Computed values

With MVS, we obtain for a (11$\bar{2}$0)-oriented surface of ordered In$_{0.25}$Al$_{0.75}$N [R3m, No. 160] (8.0 Å thick layer) an electron affinity (EA) of 3.4 eV.
With HISS, we obtain for a (11$\bar{2}$0)-oriented surface of ordered Mg$_{0.2}$Zn$_{0.8}$S$_{0.8}$Te$_{0.2}$ [R3m, No. 160] (7.9 Å thick layer) an electron affinity (EA) of 3.0 eV.
With r2SCAN+D3(BJ)-ATM, we obtain for a (010)-oriented surface of wolframite-type ScNbO$_{4}$ [P2/c, No. 13] (11.3 Å thick layer) an electron affinity (EA) of 3.3 eV.
Calculations on a (010)-oriented surface of AuAsTe$_{4}$ [C2/m, No. 12] (6.3 Å thick layer) with r2SCAN+SOC yield an electron affinity (EA) of 4.9 eV.
With HSE12s, we obtain for a (10$\bar{1}$0)-oriented surface of Cd$_{6}$SSe$_{5}$ [P31m, No. 157] (6.4 Å thick layer) an electron affinity (EA) of 3.8 eV.
Calculations on the (100) surface of Na3AuO2 [P42/mnm] (4.8 Å film) with r2SCAN+D3(BJ)-ATM yield an electron affinity (EA) of 1.5 eV.
With MVS, we obtain for the (010) surface of NaCdAs [Pnma] (8.9 Å film) an electron affinity (EA) of 3.1 eV.
Calculations on a two-dimensional structure of SnTeS$_{4}$ [Pmn2$_{1}$, No. 31] (4 ML) with TASK yield an electron affinity (EA) of 4.8 eV.
Calculations on a (010)-oriented surface of SrCuBiSe$_{3}$ [P2$_{1}$/m, No. 11] (6.1 Å thick layer) with DFT (r2SCAN) yield an electron affinity (EA) of 3.6 eV.
With DFT (r2SCAN), we obtain for the neutral point defect $\mathrm{V_{S}}$ in a sheet of ordered GaTe$_{0.5}$S$_{0.5}$ (calculated in a cell of 48 atoms) (remark: doubtful) an electron affinity (EA) of 4.1 eV.
With DFT-PBEsol, we obtain for a (010)-oriented surface of ordered In$_{0.5}$Al$_{0.5}$Se [Cc, No. 9] (8.7 Å thick layer) an electron affinity (EA) of 3.3 eV.
Calculations on a (110)-oriented surface of Sb$_{2}$Te$_{3}$ [Fdd2, No. 43] (9.5 Å thick layer) with DFT-PBEsol yield an electron affinity (EA) of 4.0 eV.
With hybrid DFT (HSE06), we obtain for a (010)-oriented surface of GaAl$_{2}$B$_{2}$N$_{5}$ [Imm2, No. 44] (14.3 Å thick layer) an electron affinity (EA) of 1.6 eV.
Calculations on a (100)-oriented surface of ordered Cd$_{0.5}$Hg$_{0.5}$S [Pna2$_{1}$, No. 33] (10.8 Å thick layer) with sX-LDA yield an electron affinity (EA) of 4.8 eV.
With TASK, we obtain for a (110)-oriented surface of CdPo [F$\bar{4}$3m, No. 216] (9.5 Å thick layer) an electron affinity (EA) of 3.5 eV.
Calculations on a (001) slab of Mg$_{2}$ZnO$_{3}$ (thickness ≈ 13 Å, indexed as {100} in the underlying cubic cell, Cd substituted for the outermost Zn) with DFT-PBEsol yield an electron affinity (EA) of 2.8 eV.